Calculated properties

| Compound | Symmetry | Method | Remark | top zone-centre optical mode [cm^-1] |
|---|---|---|---|---|
| SrMgAsO4F | C2/c | GGA-PBEsol | without LO-TO splitting | 820 |
| Ca₂OSc₆ | No. 225 | GGA-PBEsol | without LO-TO splitting | 322 |
| FeGa | No. 221 | HSE06 | doubtful: the run may have ended in a false, metastable or unconverged electronic or spin state; without LO-TO splitting | 158 |
| Cu2CdSnSSe3 | Cm | MACE-MPA-0 (machine-learned potential) | without LO-TO splitting | 283 |